orthorhombic Cr3C2 (001) on top of columbite CaNb2O6 (100); r2SCAN+rVV10 (remark: this method failed a lab check: work of separation); work of separation 1.87 J/m^2
Pm-3m LaPd3(110) on Pnma Ni2Ge(001); r2SCAN+rVV10; work of separation 3.11 J/m^2; minimum atom–atom distance between film and substrate 2.42 Å; ΔΦ (LaPd3 relative to Ni2Ge) -0.42 eV
P6/mmm TaB2(0001) on P-31m Ta2N(0001); r2SCAN+rVV10; work of separation 7.39 J/m^2; minimum atom–atom distance between film and substrate 2.36 Å; ΔΦ (TaB2 relative to Ta2N) 1.44 eV
cubic Y2O3 (110) on top of monoclinic InTaO4 (110); r2SCAN+rVV10; work of separation 2.80 J/m^2; minimum atom–atom distance between film and substrate 1.98 Å; interface dipole -1.75 eV